Simulation summary

1. AlZnRhIr in #216, -0.8% biaxial strain in the (110) plane: HSEsol+SOC calculated band gap 0.00 eV
2. Ta4CuNi2 in Cmmm: r²SCAN calculated band gap 0.00 eV
3. Pt2YCa in #123, -1.5% uniaxial strain along [001]: HSE calculated band gap 0.00 eV
4. ordered K0.5Na0.5TaO3 in #225: B1WC calculated band gap 3.48 eV
5. SnLa3O in #221: DFT-LDA calculated band gap 0.00 eV
6. AsSBr in #11: PBEsol+D3 calculated band gap 1.08 eV [experimental value: AsSBr (phase not stated): band gap = 2.5 eV (temperature dependence of conductivity)]
7. CaCs2I4 in #139, +1.6% biaxial strain in the (001) plane: DD-r²SCANH calculated band gap 6.25 eV
8. CsBe4P3 in P4/mmm, +2% uniaxial strain along [100]: GW (G₀W₀@LDA) calculated band gap 1.55 eV